- Os in P63/mmc, N trapped at a vacancy, N next to 3 Os: r2SCAN meta-GGA shortest N-Os distance 1.98 Å, distance of N from the nearest ideal Os site (a vacated one) 1.02 Å